Simulation summary

r²SCAN run on Al5Ga3N7P (space group P3m1), [1-100], [0001] shear strain component = +2.25% finished: mean distance to the nearest neighbour = 1.935 Å, shortest distance from Ga to its first shell of neighbours = 1.949 Å, longest distance from Ga to its first shell of neighbours = 2.198 Å
r²SCAN run on Al2Cu5ZnCa4 (space group Amm2) finished: density of states within about 0.4 eV of the Fermi level = 0.446 states/eV per atom